Simulation summary

formula & symmetry & system & functional & remark & result \\
\hline
Co2NiGa & P4/mmm & on the lattice of Pt2NiGa & r2SCAN & - & near-Fermi-level density of states (DOS, window half-width ≈ 0.2 eV) 0.745 states/eV per atom; Fermi velocity averaged over the Fermi surface 3.010 10⁵ m/s; spin polarization near the Fermi level -46.15 %; Hill shear modulus 42.24 GPa; VRH Young's modulus 104.2 GPa; stiffness matrix element C11 106.3 GPa \\
Hf1 Mo1 S6 V1 & #149 & - & r2SCAN+rVV10 & doubtful: it includes the strain energy of another functional's geometry & enthalpy of formation -1.19 eV atom⁻¹ \\
Ag3 Ir2 & #166 & - & SevenNet-l3i5 (machine-learned potential) & without LO-TO splitting & highest optical phonon frequency at Γ 162 1/cm \\
Ti4MnAu3 & P4/mmm & - & r2SCAN & doubtful & net magnetic moment μ 0.25 μB/atom \\